DFT results

Compound  Symmetry  Case  Method  Remark  Result
ordered Hf₀.₂₅Ti₀.₇₅NCl  Cmm2, orthorhombic  2D sheet, 2-layer stack  PBE+D3(BJ)  -  mean nearest-neighbour distance 2.158 Å; thickness d from the bottommost to the topmost atom 13.16 Å; mean layer spacing 7.841 Å
(001)-oriented anatase hafnium oxide surface  I4₁/amd, tetragonal  d_slab = 13.2 Å  PBE  -  ionization potential (IP) 5.90 eV
LiBSe₂  P3m1, trigonal  -  PBE+D3(BJ)  doubtful: the gap is so narrow that the bands may be crossed or inverted  computed lowest direct bandgap 0.021 eV
nickel diantimonide  Pnnm, orthorhombic  Bi_{Sb} center, substituted fraction x = 1/16  revPBE  doubtful: it includes the strain energy of another functional's geometry  substitutional energy 0.34 eV
Al₃P₂As  I4̄m2, tetragonal  -  PBE  -  mean atomic volume 21.8 Å3/atom
ZrAl3  C2/m  neutral Zr vacancy, 32-atom cell  PBE  -  mean outward relaxation of the nearest neighbours around the defect -0.057 Å; maximum host-atom displacement 0.134 Å
Si3Ge2Sn  P3m1  (11-20) surface, 4.0 Å film, hydrogen-capped  r²SCAN  -  electron affinity (EA) 2.85 eV
HfNbTiGeO8  P222  -  MACE-MPA-0 (machine-learned potential)  -  ω_max(Γ) of the simulation cell 711.3 cm⁻¹